Computed values

1. Cr5 W4 (P3̄m1): PET-OMat-S (machine-learned potential) softest optical mode frequency at q = 0 (negative if unstable) 115.6 cm^-1
2. Ge2 S3 Sn1 (Pmmn): r²SCAN formation energy -0.25 eV per atom
3. In1 Mn2 Rh3 (P4/mmm): LAK net magnetic moment μ 1.50 Bohr magnetons per atom
4. Li2InGaSe2Te2 (Aem2): r²SCAN formation energy -0.87 eV per atom
5. Ge7 Si2 Sn3 (Cm), +2% biaxial strain in the (010) plane: GGA-PBEsol electronic DOS in a window of about ±0.4 eV centered on the Fermi energy 0.180 states/eV per atom, strain energy per atom 6.740 meV per atom, avg. in-plane stress (+ = tension) 2.168 GPa
6. C2 Ca1 O6 Sn1 (R3̄): HSE06 calculated electronic band gap 4.78 eV
7. Hf1 Lu2 N2 S2 (I4/mmm): MACE-MPA-0 (machine-learned potential) softest optical mode frequency at q = 0 (negative if unstable) -150.0 cm^-1
8. SrIn₂O₄ (strontium indium oxide) (Ama2): GGA-PBEsol hole conductivity effective mass (directional harmonic mean) 1.147 m₀
9. Hg2 S7 Zn5 (I4̄m2): HSE12s+SOC calculated electronic band gap 1.84 eV
10. ordered Mo₁.₅W₁.₅Si (R32), +2% biaxial strain in the (0001) plane: vdW-DF3-opt2 calculated electronic band gap 0.00 eV
11. ordered Sc₀.₅Ga₀.₅YN₂ (Cmmm): SevenNet-l3i5 (machine-learned potential) G_Hill 90.11 GPa, VRH Young's modulus 228.4 GPa, Poisson's ratio (Voigt–Reuss–Hill average) 0.267, isotropic aggregate VP 7.171 km s⁻¹, S-wave velocity of the polycrystalline material 4.043 km s⁻¹, Debye temperature from elastic constants 567.7 K
12. Co2 Ge2 U1 (P4/mmm): HSE06 net magnetic moment μ 0.63 Bohr magnetons per atom
13. ordered MgS₀.₂₅Se₀.₅Te₀.₂₅ (C2): GGA-PBEsol volume 26.8 Å³/atom
14. Bi1 Cu1 P1 Sr2 (P2₁/m): HISS electronic DOS in a window of about ±0.2 eV centered on the Fermi energy 0.364 states/eV per atom
15. Ag1 Au2 Cu1 In2 (R3m): r²SCAN+rVV10 (remark: doubtful: it includes the strain energy of another functional's geometry) formation energy -0.04 eV per atom
16. In2 Mn1 S6 Sn2 (C2/m): PBEsol+DMFT calculated electronic band gap 0.30 eV